Computed values

TiTa2NbO8 in No. 12, in the TiV2NbO8 lattice by DFT (PBEsol) => N(E) within ~0.4 eV of EF 0.534 states/eV per atom